Simulation summary

## Rh (rhodium) (Fm-3m), kink in the close-packed A ledge with a square microfacet on the (111) surface plane, derived from the unreconstructed high-index (659) face with one kink every 9.3 Å and 8.8 Å wide terraces
r²SCAN+rVV10 on rescaled PBEsol geometries results
remark: this method missed its lab check; not converged with the slab's thickness or the k-mesh
energy cost of forming a single kink: 205 meV
estimated mean separation of thermally excited kinks (25 °C, independent-kink approximation): 390 nm
estimated mean separation of thermally excited kinks (200 °C, independent-kink approximation): 21 nm
estimated mean separation of thermally excited kinks (400 °C, independent-kink approximation): 4.9 nm

## amorphous Si36O75H6 cell representing SiO2 with one OH per six silicon atoms, reaction Si-OH + HBr → Si-Br + H2O of one molecule with one Si-OH bond, at one 1.62 Å bond selected for a low transition-state energy, attacked Si coordinated by 4 O, leaving O by 1 H and 1 Si, Si–O–H angle 124°
rev-vdW-DF2 on r²SCAN+rVV10 geometries results
remark: the same calculation in r2SCAN+rVV10 missed its lab check on reaction energies; the glass is a bond-switching model
E(reacted glass) + E(gas-phase by-product) − E(pristine glass) − E(gas-phase reactant): 0.15 eV

## SiO2-covered Si3N4 (model 2), N atom (bonded to 4 Si at 1.80 to 2.03 Å; 2.0 Å from the defect's centre; 5.5 Å into the amorphous Si3N4 from the other interface) at a Si dangling bond (backed by three N) (charge +1; 6.4 Å into the amorphous Si3N4 from the interface) in a stack
HSE06 ΔSCF results
remark: atoms' shifts narrowly missed their lab check; one small model of the interface
N 1s core-level shift relative to the same atom in the defect-free structure: 1.69 eV

## InGaZnO4 (IGZO) (P2/m), (V(Zn)–N(O)) defect complex, ordered cations, on the O site with 3 In + 1 Zn neighbours (mean 2.12 Å), after electron capture on the O site with 2 Ga + 2 Zn neighbours (mean 1.99 Å), spin 0 μB at +3 and 1 μB at +2
DD-r²SCAN results
remark: it has rearranged away from the named sites; the same atoms are lower as another defect; an unsure charge correction; such barriers missed their lab check, and real ones can be far lower
electron capture barrier from Marcus theory (initial charge state +3): 0.01 eV
classical hole trapping barrier from configuration-coordinate potential energy curves, defect charge +2 before capture: 0.08 eV
Marcus barrier height for hole trapping at the defect with charge +2: 0.04 eV

## gaseous Si(CH2Ph)F3, name: (benzyl)trifluorosilane
binary-encounter-Bethe (BEB) theory on G0W0 levels//ωB97X-D3(BJ) results
remark: not checked against measurements
Maxwellian-averaged ionization rate coefficient at an electron temperature of 2 eV: 4.8e-16 m³/s
Maxwellian-averaged ionization rate coefficient at an electron temperature of 3 eV: 3.7e-15 m³/s
Maxwellian-averaged ionization rate coefficient at an electron temperature of 5 eV: 2.4e-14 m³/s
Maxwellian-averaged ionization rate coefficient at an electron temperature of 10 eV: 1.3e-13 m³/s

## wurtzite GaN (P63mc), Mg on Ga's site next to a vacancy of Ga, net spin 0 μB at charge 0 and 1 μB at charge -1, in a metastable form at charge -1
HISS results
remark: such values missed their lab check
lattice relaxation energy in charge state 0, starting from the relaxed structure of charge state -1: 1.15 eV
HR factor, q = 0, starting at the q = -1 geometry: 25
effective phonon frequency ħΩ for charge state 0 in the 0/-1 configuration coordinate diagram: 44 meV
lattice relaxation energy in charge state -1, starting from the relaxed structure of charge state 0: 1.12 eV
HR factor, q = -1, starting at the q = 0 geometry: 26
effective phonon frequency ħΩ for charge state -1 in the 0/-1 configuration coordinate diagram: 40 meV

## ligand-exchange reaction MoF5 + Al(N(CH3)2)3 → Mo(N(CH3)2)F4 + Al(N(CH3)2)2F in the gas phase
ωB97M-V//ωB97X-D3(BJ) results
remark: not checked against measurements; a lower saddle may exist
transition-state enthalpy at 298 K relative to the separated reactants, doublet path, step 2 of 2: -183.1 kJ mol⁻¹

## sphalerite-type cadmium telluride, (H(i)–As(Te)) defect complex, charge 0, atom: Te with 4 Cd at 2.78 to 2.86 Å, 3.8 Å from the defect
DFT-r2SCAN results
ground-state Bader charge of Te: -0.59 e
Te Bader charge variation ΔQ with respect to the perfect lattice: 0.01 e

## non-crystalline Ga-Zn oxide of metal composition Ga:Zn = 2:1, Ga atom (bonded to 5 O; to 4 O without the defect; 2.49 Å from the defect) at interstitial H (charge -1; as a hydroxyl; nearest metals Ga at 2.5 Å, Ga at 2.5 Å, Ga at 2.6 Å, Ga at 3.0 Å and Ga at 3.1 Å)
LAK on r²SCAN geometries results
remark: such values missed their lab check; a learned potential made the glass; metals trap two of the electrons; includes a lasting rearrangement of the glass; the sign means little, as η is near 1
nuclear quadrupole coupling constant C_Q of ⁷¹Ga: 8.9 MHz

## the aqueous oxidation of the Si-H bond of Si(SiH3)2(OH)-H (a cluster model of silicon) by ClO⁻, 3 further explicit waters, etchant at 1 mol/L, multistep oxidation
LC-ωPBE-D3(BJ)/SMD//B3LYP-D4 results
remark: this method missed its lab check; only the oxidant's O transfer was searched, and its Cl transfer may be much faster
Δ‡G at 25 °C (greatest increase from the reactants or any preceding local minimum): 95.5 kJ mol⁻¹
log10 of the reaction rate per bond in 1/s from the Eyring equation at 25 °C with 1 M etchant: -3.9

## gaseous Si(NMe2)2(OMe), name: bis(dimethylamido)(methoxo)silicon
binary-encounter-Bethe (BEB) theory on G0W0 levels//ωB97X-D3(BJ) results
remark: this method missed its lab check
total electron-impact ionization cross section at the peak: 25.6 Å²

## a-InGaZnO (In:Ga:Zn = 5:1:3), Zn atom (bonded to 4 O at 1.98 to 2.05 Å), pristine structure from quench run 5
HSE06 on r²SCAN geometries results
remark: such values missed their lab check; a learned potential made the glass; the sign means little, as η is near 1
⁶⁷Zn quadrupole coupling C_Q (eQV_zz/h): 16.5 MHz

## solid Lu(C13H28N3)(C5H5)2 (C13H28N3 has SMILES CC(C)N=C([N-]C(C)C)N(C(C)C)C(C)C), hypothetical P21/c molecular crystal with 4 formula units in the primitive cell, packing taken from the Y analog
rev-vdW-DF2 results
crystal density: 1.590 g/cm^3
cell edge length parallel to the unique axis: 29.415 Å

## non-crystalline In-Ga oxide of metal composition In:Ga = 1:2, Ga atom (bonded to 5 O at 1.88 to 1.94 Å), pristine structure from quench run 4
DFT-r2SCAN results
remark: such values missed their lab check; a learned potential made the glass
nuclear quadrupole coupling constant C_Q of ⁷¹Ga: 9.2 MHz
quadrupolar asymmetry: 0.14

## the reaction CH4* → CH3* + H* on Al/Co-terminated CoAl(110) precovered with 4.4 AlCl per nm², 0.91 nm² cell
RPBE//rev-vdW-DF2 results
remark: the program warned about an electronic state; the reactant is unbound in this method, so this means little
activation energy (Ea) relative to the adsorbed reactant state: 0.89 eV

## amorphous SiO2 on monolayer MoS2, Mo atom (bonded to 5 S at 2.36 to 2.37 Å; 2.4 Å from the defect's centre; 2.9 Å into the monolayer MoS2 from the other interface) at an S vacancy (charge +1; spin moment 1 μB; 1.5 Å into the monolayer MoS2 from the interface) in a stack
PBEsol ΔSCF on HSE06+D3(BJ) geometries results
remark: atoms' shifts narrowly missed their lab check; one small model of the interface; the mean of any spin-split line; includes a wider rearrangement of the stack; atoms move off their sites; includes a move of the unpaired electrons, which photoemission may not show
Mo 3d core-level shift relative to the same atom in the defect-free structure: 0.18 eV

## Q³ α-cristobalite SiO2(101) surface (4.9 SiOH nm⁻²), band of the Si-O stretch of OH bonded to Hf and Si (one mode per cell) at the reacting site before the step O-HfCl2(OH)* + H2O → O-HfCl(OH)2* + HCl (earlier: HfCl4 binds at O-H and loses Cl as HCl, then H2O replaces the grafted group's Cl with OH, releasing HCl), 1.6 nm² per periodic cell
rev-vdW-DF2 results
remark: not checked against measurements
surface-normal component of the infrared intensity per cell: 30 km/mol

## reaction MoH2(EtCp)2* → MoH2(cyclo[C(CH2CH2)CHCHCHCH])(EtCp)* + H* on Mo(110) precovered with 1.7 (EtCp) per nm², slab cell with a surface area of 1.75 nm²
harmonic transition-state theory on RPBE//rev-vdW-DF2 results
remark: an adsorbate's ring lies on the surface, and has nearly left its metal; may be too fast, as any rise to the separated fragments isn't counted
log10(kf/s⁻¹) at 200 °C: -4.4
log10(kf/s⁻¹) at 300 °C: -1.6
log10(kf/s⁻¹) at 400 °C: 0.5

## OH-terminated m-HfO2(-111) (terminal OH: 2.3 nm⁻², bridging OH: 2.3 nm⁻²), surface Hf atom (bonded to 7 O; 1.8 Å below the adsorbate-free surface's top heavy atom) beside intact adsorbed AlMeCl2, 0.76 nm⁻² coverage
PBEsol ΔSCF on r²SCAN+rVV10 geometries results
remark: its lab check passed, but had no case like this; a bond of the surface opens; less sure for a transition metal in a compound
hafnium 4f7/2 core-electron binding energy shift (ΔCEBE) from the same level in the substrate: 0.13 eV

## Se-substitutional Sb in freestanding ML GaSe
dielectric-dependent range-separated hybrid r²SCAN results
remark: such values missed their lab check
trap level Et − Ev (+/0): 0.69 eV
trap depth Ec − Et (+/0): 3.04 eV
position of the +1/0 defect transition level relative to E_vac: -6.10 eV
trap level Et − Ev (0/-): 1.57 eV
trap depth Ec − Et (0/-): 2.17 eV
position of the 0/-1 defect transition level relative to E_vac: -5.23 eV

## m-phase ZrO2 (P21/c) containing strontium at 6.25% and tungsten at 6.25% of all cations, 0 GPa, Zr28Sr2W2O64 quasirandom supercell, single configuration
DFT-r2SCAN results
remark: not checked against measurements
mean high-frequency relative permittivity: 4.90

## CoCl2 (10-14) with one CoCl2 unit added, reaction Co* + 2 Cl* + 2 Hhfac(g) → Co(hfac)2(g) + 2 HCl(g) at the added Co atom (originally bonded to 4 Cl), 1.49 nm² slab cell
HSE06-D3(BJ)//r²SCAN+rVV10 results
remark: r2SCAN+rVV10 missed its lab check on which materials etch; another spin state is close in energy
ΔE_overall per atom removed: 0.73 eV

## bare, unpassivated (-111) surface of the monoclinic polymorph of ZrO2, C atom (bonded to O and Co) of intact adsorbed CoCp(CO)2, 0.75 nm⁻² coverage
r²SCAN ΔSCF on r²SCAN+rVV10 geometries results
remark: its lab check passed, but had no case like this; less sure, as electrons probably drifted into a level that the hole pulls down
BE(C 1s) relative to E_vac of the surface prior to adsorption (single-line experimental calibration): 291.42 eV

## zinc-blende indium phosphide (F-43m), (V(In)–O(P)) defect complex, charge -2, C3v symmetry, local vibrational mode: the 2nd highest of 2, in a phonon gap
RPBE at r²SCAN's lattice results
remark: its lab check passed, but had no case like this; the cell may be too small
harmonic frequency calculated in the 64-atom host supercell with one k-point: 219 cm⁻¹